First-principles data

CsNaFe2Si2O8 in P21, monoclinic / r²SCAN+U+rVV10 / E_form: -2.4 eV atom⁻¹